DFT results

Al-As bond breaking by HF(aq) in AlAs modeled as an Al(OH)2(H2O)-AsH2 cluster (3 extra explicit H2O, [etchant] = 1 M, incoming ligand coordinates to the metal first) was studied in PBE0-D3(BJ)/SMD//B3LYP-D4 (remark: this method missed its lab check; the metal has fewer neighbors than in many solids, so may react far more easily than its film; the metal may hold too few waters; ωB97M-V's barriers on metals are below measured ones), where its activation free energy at 25 °C (largest rise from the reactants or any earlier minimum) equals 44.0 kJ mol⁻¹ and its log10 of the pseudo-first-order Eyring rate constant per bond in s⁻¹ at 25 °C and 1 mol/L etchant equals 5.1.